We ran OFR2 on Lu2Sc2N2O3 in Cm and found that its electron band mass is 1.04 m0.